Computed values

beta-Si3N4 (P63/m), Ti on Si's site next to interstitial H, charge -1, atom: N with 2 Si at 1.65 to 1.69 Å and 1 Ti at 1.91 Å, 1.9 Å from the defect | DFT-r2SCAN | N Bader charge q (ground state) -2.08 e | change in N Bader charge relative to the perfect crystal 0.23 e
Ru(0001) surface with a full monolayer of hydrogen adsorbed at fcc sites, reaction HfCl4 → HfCl3* + Cl*, simulation cell cross-section 1.01 nm² | optB88-vdW//r2SCAN+rVV10 (remark: not checked against measurements) | energy change from isolated reactants to adsorbed products, surface annealed -0.04 eV
wz-GaN with a cation-site Sc concentration of 33.3%, film orientation (0001), -1% biaxial strain, Ga32Sc16N48 simulation cell, one quasi-random structure | r2SCAN+rVV10 (remark: not checked against measurements) | electromechanical coupling coefficient k_t² 6.5 %
gas-phase EI fragmentation pathway SOF4 + e⁻ → SF4 + O⁺ + 2e⁻ | CCSD(T)//ωB97X-D3(BJ) (remark: not checked against measurements) | thermochemical threshold Eth(0 K) 17.19 eV
interstitial O2 in amorphous Ga-Zn-O (Ga:Zn = 1:1), in the configuration beside a void that for defect charge 0 is triplet-state O2, one oxygen atom having a 2.46 Å bond to zinc and the other no bond to a metal | DFT-r2SCAN (remark: a learned potential made the glass; not checked against measurements, and a related check on crystals missed; one site in one model) | effective correlation energy U_eff -0.39 eV
ferroelectric LN (R3c, #161), point defect B_O, at the chemical-potential limit giving the lowest formation energy, Δμ(B) = -1.21 eV, Δμ(O) = -3.56 eV (elemental references) | r2SCAN with HSE06 band edges (remark: an unsure finite-size correction; not checked against measurements) | formation energy at the VBM for charge state +5 -15.54 eV | energy of defect formation with the Fermi level at the gap centre -2.96 eV
amorphous indium gallium zinc oxide with an atomic ratio of In:Ga:Zn = 1:2:1, Ga atom (bonded to 4 O at 1.77 to 1.90 Å), pristine, quenched model 4 | r2SCAN with semicore states (remark: such values missed their lab check; a learned potential made the glass) | C_Q(⁷¹Ga) 26.7 MHz
polar Pca2₁ ZrO2 with cation-site Y and anion-site F fractions of 6.25% and 3.12% respectively, fully relaxed, one Zr30Y2O62F2 special quasirandom structure (SQS), single-domain, x_1 along the long axis and x_3 along P, with P referenced to fluorite | DFT (LDA) (remark: not checked against measurements) | piezoelectric tensor component d33 -3.3 pm/V | piezoelectric tensor component d31 -0.6 pm/V | piezoelectric tensor component d32 -2.8 pm/V | piezoelectric tensor component d15 -1.9 pm/V | piezoelectric tensor component d24 8.9 pm/V | effective piezoelectric coefficient d33,f of a clamped film along c -4.53 pm/V
Si2H6(ads) → SiH3SiH2(ads) + H(ads) on CoSi2(111) (Si termination, Si precoverage 16.1 nm⁻²), cell cross-section 1.12 nm^2 | r2SCAN+rVV10//rev-vdW-DF2 (remark: the same calculation in rev-vdW-DF2 missed its lab check on clean surfaces' barriers; the clean surface's value is doubtful; it binds differently on the clean surface) | ΔEa,app (covered − clean), with gas-phase reference states 0.90 eV
SiGe (F-43m) at 6.25% Pb occupancy of the Si site (1.5×10²¹ Pb atoms per cm³), ordered alloy, neutral dopants in a periodic supercell, undoped r2SCAN lattice parameters, without SOC | LAK on r2SCAN geometries (remark: the same calculation in HSE06 missed its lab check) | theoretical Eg(doped) − Eg(undoped), taken between host-like band edges -0.134 eV
[Ti(OH)4(H2O)2](aq) + C4H7NO4 ⇌ [Ti(C4H5NO4)(OH)2(H2O)](aq) + 3 H2O, ligand, in any protonation state: iminodiacetate | ωB97M-V/SMD//B3LYP-D4 with 12 explicit outer waters (remark: not checked against measurements, and ωB97M-V/SMD's mean absolute error on binding constants is 1.8 log units) | log_10 K (25 °C) 13.3 | ΔG° of reaction at 25 °C -75.9 kJ mol⁻¹
O vacancy near the interface of orthorhombic Hf0.5Zr0.5O2(100) on amorphous SiO2, site bonded to 1 Hf and 1 Zr, 0.7 Å on the orthorhombic Hf0.5Zr0.5O2 side of interface 1 | DFT-HSE06 (remark: one site in one model; this method missed its lab check) | effective correlation energy U_eff at charge state +1 0.45 eV